DFT results

| formula | space group | functional | result |
|---|---|---|---|
| Mg₃ZnIn₁₂ | P4/mmm | DFT-r2SCAN | resistivity × MFP, worst axis 12.7 ×10⁻¹⁶ Ω m² |
| La₂Ir₃In₅ | Cmc2₁ | DFT-r2SCAN | resistivity × MFP, worst axis 71.6 ×10⁻¹⁶ Ω m² |
| HfTiZn6 | P-6m2 | DFT-r2SCAN | resistivity × MFP, worst axis 14.7 ×10⁻¹⁶ Ω m² |
| Y₂Rh₃PdGe₄ | P4̄m2 | DFT-r2SCAN | resistivity × MFP, worst axis 41.0 ×10⁻¹⁶ Ω m² |
| Zr₆MnS₂ | P6̄2m | DFT-r2SCAN | resistivity × MFP, worst axis 38.0 ×10⁻¹⁶ Ω m² |
| ScHf2Ni9 | R-3m | DFT-r2SCAN | resistivity × MFP, worst axis 18.9 ×10⁻¹⁶ Ω m²; transport spin polarisation -2 % |
| CaFeRuGe2 | I-4m2 | DFT-r2SCAN | resistivity × MFP, worst axis 24.7 ×10⁻¹⁶ Ω m²; transport spin polarisation 34 % |
| TiPt₅Zn₂ | I4/mmm | DFT-r2SCAN | resistivity × MFP, worst axis 15.1 ×10⁻¹⁶ Ω m² |
| Mg₅NiAg₄ | P4/mmm | DFT-r2SCAN | resistivity × MFP, worst axis 11.4 ×10⁻¹⁶ Ω m² |
| Ba2IrAu | P21/m | DFT-r2SCAN | resistivity × MFP, worst axis 36.2 ×10⁻¹⁶ Ω m² |
| Ni₃MnSe₆ | R3 | DFT-r2SCAN | resistivity × MFP, worst axis 53.1 ×10⁻¹⁶ Ω m² |
| Li₈La₇Ge₁₀ | Cmmm | DFT-r2SCAN | resistivity × MFP, worst axis 173 ×10⁻¹⁶ Ω m² |
| HfNbCAs | P6̄m2 | DFT-r2SCAN | resistivity × MFP, worst axis 54.7 ×10⁻¹⁶ Ω m² |
| RhPdP | Pnma | DFT-r2SCAN | resistivity × MFP, worst axis 42.7 ×10⁻¹⁶ Ω m² |
| YPt₆In | P4/mmm | DFT-r2SCAN | resistivity × MFP, worst axis 13.0 ×10⁻¹⁶ Ω m² |
| NiIn3 | Pnma | DFT-r2SCAN | resistivity × MFP, worst axis 18.9 ×10⁻¹⁶ Ω m² |